DFT results

Task: estimate the LDA result for AgInSn in Cm.
Answer: ΔH_f -0.03 eV/atom

Task: estimate the PET-OMat-S (machine-learned potential) result for Au3Ag3In2 in P-6m2.
Answer: ΔH_f -0.12 eV/atom

Task: estimate the PET-MAD-S 1.6 (machine-learned potential) result for InAlN2 in Pmc2_1.
Answer: ΔH_f -0.85 eV/atom

Task: estimate the LDA result for NbW3S7Se in P3m1 (remark: doubtful: it includes the strain energy of another functional's geometry).
Answer: ΔH_f -1.02 eV/atom

Task: estimate the MACE-MPA-0 (machine-learned potential) result for Mg6CdS7 in R-3m.
Answer: ΔH_f -1.29 eV/atom

Q: What does PBE+D3 give for InB6N7 in Fmm2?
A: The ΔH_f is -0.86 eV/atom.

Q: What does MACE-MPA-0+D3(BJ) (machine-learned potential) give for AgH4BiO4 in P2/m?
A: The ΔH_f is -1.01 eV/atom.

Q: What does SevenNet-0 (machine-learned potential) give for CuAl2-type In2Cu?
A: The ΔH_f is 0.00 eV/atom.

Q: What does PBEsol give for Al3PAsSb in P3m1?
A: The ΔH_f is -0.32 eV/atom.

Q: What does LDA give for rock-salt hafnium nitride in Fm-3m (remark: doubtful: it includes the strain energy of another functional's geometry)?
A: The ΔH_f is -2.22 eV/atom.
As measured, it has a formation enthalpy of -369.4 kJ/mol (NaCl type).

Task: estimate the PBE+U result for KCoHfF7 in Cmcm.
Answer: ΔH_f -3.44 eV/atom

Task: estimate the PBE+U result for Li3Fe3TiO8 in R-3m.
Answer: ΔH_f -2.24 eV/atom

Q: What does PBE give for InB4AlSb6 in Cm?
A: The ΔH_f is 0.42 eV/atom.

Q: What does PBE give for NaLaZr2O6 in Cmmm (remark: doubtful)?
A: The ΔH_f is -3.13 eV/atom.

Task: estimate the PET-OMAD-S (machine-learned potential) result for In3PAs2 in P3m1.
Answer: ΔH_f -0.19 eV/atom

Task: estimate the LDA result for SnSiO4 in F-43m.
Answer: ΔH_f -2.11 eV/atom

Task: estimate the PBEsol result for Ge9Si in R3m.
Answer: ΔH_f 0.01 eV/atom

Task: estimate the PBEsol result for Ni3Fe in Pmmn.
Answer: ΔH_f -0.07 eV/atom

Task: estimate the r2SCAN+rVV10 result for ZnC2S4 in P21/c (remark: doubtful: it includes the strain energy of another functional's geometry).
Answer: ΔH_f -0.03 eV/atom

Task: estimate the PBE result for Cu2H2OS in Pm.
Answer: ΔH_f -0.29 eV/atom

Task: estimate the PET-OMat-S (machine-learned potential) result for TaZr2C2Si in P3m1.
Answer: ΔH_f -0.79 eV/atom

Q: What does SCAN give for copper(II) sulfide in P4_2/mmc (remark: doubtful: it includes the strain energy of another functional's geometry)?
A: The ΔH_f is -0.22 eV/atom.
Experiment gives CuS (P63/mmc) a formation enthalpy of -53.1 kJ/mol, or -0.275 eV/atom (298 K).

Q: What does PET-MAD-S 1.6 (machine-learned potential) give for Au2CuSn in P4mm?
A: The ΔH_f is 0.04 eV/atom.

Q: What does PBEsol+SOC give for wurtzite AlP in P63mc (remark: doubtful: it includes the strain energy of another functional's geometry)?
A: The ΔH_f is -0.57 eV/atom.
Experimentally, AlP (F-43m) has a formation enthalpy of -164.5 kJ/mol, or -0.8525 eV/atom (298 K, relative to white phosphorus).

Task: estimate the PBE+D3 result for a two-dimensional (2D) nanosheet of As2Br2ClI3.
Answer: ΔH_f -0.51 eV/atom

Task: estimate the MACE-MPA-0 (machine-learned potential) result for ZrTaV2Si4 in Pmmm.
Answer: ΔH_f -0.28 eV/atom

Task: estimate the LDA result for IrCo2NiSi8 in C2/m (remark: doubtful: it includes the strain energy of another functional's geometry).
Answer: ΔH_f -0.56 eV/atom

Q: What does PBE give for DyNi9Ge4 in I4/mcm?
A: The ΔH_f is -0.39 eV/atom.

Q: What does rev-vdW-DF2 give for TaWSSe3 in P3m1 (remark: doubtful: it includes the strain energy of another functional's geometry)?
A: The ΔH_f is -0.74 eV/atom.

Q: What does PBE give for Cu7VAs4 in C2/c?
A: The ΔH_f is -0.03 eV/atom.

Task: estimate the PBE result for TiPdSi2 in Pmn21 (remark: doubtful: it includes the strain energy of another functional's geometry).
Answer: ΔH_f -0.48 eV/atom

Q: What does SevenNet-0 (machine-learned potential) give for MgZn7O8 in P3m1?
A: The ΔH_f is -1.62 eV/atom.